DFT results

GGA-PBEsol gives hexagonal SrMgAl4 (P6/mmm) (-2% uniaxial strain along [11-20]) (remark: doubtful: the k-mesh, or the interpolation on it, may be too coarse) a V/N of 21.9 A^3/atom.